Computed values

PBE run on Au₂BaSe₂ (space group I4₁/amd) finished: ΔHf = -0.9 eV/atom
r²SCAN+rVV10 run on CrVO4-type InPO₄ finished: net magnetization = 0.0 μ_B/atom
r2SCAN run on BeNiW (space group Cmcm) finished: ρ = 12.51 g/cm^3, formation energy ΔEcp relative to the most competing phases = 103 meV per atom, cohesive energy Ec = 5.68 eV/atom, N(EF) = 0.89 per eV per atom
r²SCAN+rVV10 run on As (space group P3m1) finished: ρ = 4.95 g/cm^3, formation energy ΔEcp relative to the most competing phases = 110 meV per atom, cohesive energy Ec = 2.95 eV/atom, N(EF) = 0.25 per eV per atom; vs experiment: As (R-3m): cohesive energy 302 kJ/mol (0 K); As (grey, R-3m): density 5.73 g/cm³ (293 K)